Simulation summary

## uncharged 180° domain wall in an SnS-type monolayer of Pb2SeTe (Pb and Se above, Pb and Te below), walls begun at an upper-metal row, 6 cells per period with two walls
r2SCAN+rVV10 results
remark: not checked against measurements; the wall may be at a saddle, and functionals differ widely
wall energy (negative if stripes are preferred): 6.95 meV/Å
peak polar displacement between the walls as a share of the uniform layer's: 0.68

## uncharged 180° domain wall in an SnS-type monolayer of Sn2SeTe (Sn and Se above, Sn and Te below), started on a row with a lower metal, two walls per 10 cells
PBEsol results
remark: not checked against measurements; the wall may be at a saddle, and functionals differ widely
wall energy (negative if stripes are preferred): 9.66 meV/Å
wall width (from the steepest gradient between rows): 11.3 Å
peak polar displacement between the walls as a share of the uniform layer's: 0.92